{"compound": "Cd3Mg3S2Se4", "space_group": "P3m1", "system": "-1% uniaxial strain along [11-20]", "method": "r2SCAN meta-GGA", "mean electron effective mass [electron masses]": 0.19}
{"compound": "NaSr2Pb2B3N6", "space_group": "Fmmm", "method": "rev-vdW-DF2", "mean electron effective mass [electron masses]": 0.48}
{"compound": "Pb₂ScBiO₆", "space_group": "R-3, #148", "system": "+0.75% uniaxial deformation along [0001]", "method": "HSE06 hybrid DFT", "mean electron effective mass [electron masses]": 0.54}
{"compound": "Sn3MgO4", "space_group": "Amm2", "method": "DFT-LDA", "mean electron effective mass [electron masses]": 0.30}